DFT results

Ba₂F₂BrI [P4mm]
functional: DFT-PBEsol
mean electronic relative permittivity: 3.594
long-wavelength refractive index (mean over directions): 1.896
birefringence (extraordinary less ordinary index): -0.042

Ti₂Sn [P6₃/mmc], (112̄0) facet, 7.0 Å slab
functional: DFT-PBE
remark: doubtful: it includes the strain energy of another functional's geometry
surface energy: 1.41 J/m²

hafnium tetrachloride [P2/c]
functional: PBE+D3(BJ)
mean distance from Hf to its 6 nearest neighbours: 2.485 Å

Li₂CdGeO₄ [C222₁], point defect v_O⁰ (next to 1 Ge), pure-element reservoirs, 32-atom supercell
functional: RPBE+D3
remark: doubtful: it includes the strain energy of another functional's geometry
defect formation energy: 3.25 eV